Simulation summary

Li2NbF6 (lithium niobium fluoride) (space group P-31m), (11-20) slab, 9.9-Å-thick slab by PBEsol → E_vac − EF 4.41 eV
intermetallic Y8Ag2Ga, (100)-cut slab, ~8 Å thick, indexed on the ordered crystal's axes by LDA → E_vac − EF 3.48 eV
La3ZnN (lanthanum zinc nitride), (11-20)-cut slab, roughly 11 angstroms thick, using the ordered phase's crystallographic axes, outermost lanthanum atoms replaced by lutetium by HISS → E_vac − EF 2.59 eV
LaCoO3 (lanthanum cobalt oxide) (space group Pnma), (100) slab, 8.0-Å-thick slab by PBEsol (remark: doubtful) → E_vac − EF 4.93 eV
La2RhPtP2 (lanthanum rhodium platinum phosphide) (space group P-6m2), (11-20) slab, 4.1-Å-thick slab by r2SCAN+D3(BJ) → E_vac − EF 3.56 eV
intermetallic Hf2Ni2Ga, (101)-cut slab, roughly 12 angstroms thick, using the ordered phase's crystallographic axes, outermost nickel atoms replaced by platinum by SG4 → E_vac − EF 3.61 eV
Hf2ZnN (hafnium zinc nitride) (space group R-3m), (11-20) slab, 6.4-Å-thick slab by r2SCAN → E_vac − EF 3.28 eV
intermetallic Ni2Cu (space group C2/c), (100) slab, 9.5-Å-thick slab by HSE06 (remark: doubtful) → E_vac − EF 4.12 eV
intermetallic Sc4RuZn (space group P4/mmm), (110) slab, 9.1-Å-thick slab by r2SCAN+D3(BJ) → E_vac − EF 3.69 eV
intermetallic Pt2NiCuAl6 (space group P3m1), (11-20) slab, 4.1-Å-thick slab by PBEsol → E_vac − EF 4.69 eV
HfZr2NbN4 (hafnium zirconium niobium nitride) (space group R3m), (11-20) slab, 4.8-Å-thick slab by HSE03 → E_vac − EF 3.26 eV
intermetallic YNi2Al2 (space group I4/mmm), (100) slab, 3.9-Å-thick slab by LDA → E_vac − EF 4.18 eV
rutile WO2 (space group P4_2/mnm), (101) slab, 7.1-Å-thick slab by PBEsol → E_vac − EF 3.78 eV; vs experiment: WO2 (P21/c): work function 4.95 eV
Ta2Te2Se (space group C2/m), sheet, 2 layers by LDA → E_vac − EF 5.06 eV
Fe2Pd6Au (space group Fmmm), (001) surface, 11.7 Å film by r2SCAN → E_vac − EF 4.74 eV
intermetallic HfZrCu3 (space group Cmcm), (001) slab, 8.4-Å-thick slab by optB88-vdW → E_vac − EF 4.26 eV
TaNb2C3 (space group P4/nmm), (100) surface, 7.9 Å film by HISS+SOC → E_vac − EF 3.87 eV
intermetallic Ti4Nb3Pt2, (10-10)-cut slab, roughly 8 angstroms thick, using the ordered phase's crystallographic axes, outermost platinum atoms replaced by gold by HSE06 (remark: doubtful: this k-mesh is coarse for a metal) → E_vac − EF 3.87 eV
Ag2AsSe3 (space group Imm2), (010) slab, 12.0-Å-thick slab by HSE06 (remark: doubtful) → E_vac − EF 5.56 eV
intermetallic IrCuZnGa (space group I-4m2), (100) slab, 7.6-Å-thick slab by PBEsol → E_vac − EF 4.56 eV
Mg3Sc4Ru (space group P4/mmm), (110) surface, 6.8 Å film by r2SCAN → E_vac − EF 3.49 eV
intermetallic Ti7Mn2 (space group C2/m), (110) slab, 11.5-Å-thick slab by HSE06 → E_vac − EF 3.52 eV
intermetallic Zr2Zn3 (space group Cmcm), (001) slab, 8.4-Å-thick slab by LDA → E_vac − EF 3.50 eV
Ag2TcI6 (space group R-3), sheet, 1 layer by rVV10 → E_vac − EF 5.52 eV